Simulation summary

PET-OMAD-S (machine-learned potential) run on Al₂CS in P4̄m2, No. 115 (remark: without LO-TO splitting) finished: top zone-centre optical mode = 714 cm^-1
HSE06 run on LaSnZn in I4/mmm, No. 139 (remark: doubtful: it includes the strain energy of another functional's geometry) finished: formation energy = -0.62 eV/atom
vdW-DF-C09 run on Mg5ZnSe2Te4 in P3m1 finished: me* = 0.16 m_e
PBEsol run on Al₄CuIr in R3̄m, No. 166 finished: elastic constant C33 = 195.5 GPa, elastic constant C44 = 47.25 GPa, Drude plasma energy ħω_p averaged over directions = 6.351 eV, free-carrier plasma energy in the ab plane = 6.704 eV, ħω_p,c = 5.580 eV, direction-averaged ρλ = 11.20 10⁻¹⁶ Ω m²
HSE06 run on MoNb₃W₂ in Amm2, No. 38 finished: average volume per atom = 16.5 Å^3/atom
HSE06 run on Ge₂Pd₂Si in Cm, No. 8 finished: formation energy = -0.27 eV/atom
PBEsol run on YMnPb in P63/mmc finished: wavenumber of the lowest-lying optical phonon at the Brillouin zone centre (negative if imaginary) = 54.80 cm^-1
PBEsol run on In₄PSb₃ in R3m, No. 160 finished: elastic constant C33 = 87.39 GPa, elastic constant C44 = 19.50 GPa, νH = 0.300, hardness (Vickers, empirical estimate) = 3.259 GPa, longitudinal wave speed cL in a polycrystal = 3.699 km/s, speed of sound (shear waves, polycrystal) = 1.979 km/s
r2SCAN+rVV10 run on Ti3Sn in Cmcm finished: density of electronic states g(E) within roughly 0.2 eV on either side of the Fermi level = 1.031 states/eV per atom
r2SCAN run on CoCu5 in P4/mmm finished: average volume per atom = 11.4 Å^3/atom
PET-OMat-S (machine-learned potential) run on GePtTa in P2₁/m, No. 11 finished: formation energy = -0.39 eV/atom
PET-MAD-S 1.6 (machine-learned potential) run on B3Al2P2Sb3 in R3m (remark: without LO-TO splitting) finished: top zone-centre optical mode = 664 cm^-1